First-principles data

According to r2SCAN meta-GGA, the (0001) Cr₃Cu₂GeS₈ surface (space group R3̄m) (outermost layer a half-occupied layer of Ge, subsurface Cu) has a surface energy of 0.67 J/m².

At the r2SCAN meta-GGA level, the (100) MnN surface (space group F4̄3m) (outermost layer a half-occupied layer of N, subsurface Mn) shows an electron work function of 5.37 eV.